Simulation summary

Formula; Case; Theory; Remark; Result
SrTiO3 crystallized in a perovskite lattice; (001) film clamped to the lattice of BaSnO3, space group Ima2, pseudocubic axes a ≤ b; r²SCAN+rVV10; not checked against measurements; "lattice parameter a 4.121 Å; cell length b 4.121 Å; c-axis length 3.744 Å; volume per formula unit 63.59 Å3; average cation–anion–cation bond angle between linked octahedra 163.8 °"
zinc- and hafnium-codoped wurtzite Al0.75Sc0.25N, with 8.33% and 8.33% of cation sites occupied, respectively; 0 GPa, Al28Sc12Hf4Zn4N48 quasirandom supercell, single configuration; LDA; not checked against measurements; "lattice parameter a 3.265 Å; unit-cell parameter c 4.939 Å"